First-principles data

Calculations on ScHfZr<sub>2</sub> in Pnma with HISS yield a DOS near E<sub>F</sub> (about ±0.4 eV) of 0.586 states/eV per atom. Calculations on Sc<sub>3</sub>In<sub>2</sub>Se<sub>6</sub> (010) in C2/m (5.8 Å thick film) with GGA-PBEsol yield an E<sub>surf</sub> of 0.89 J/m².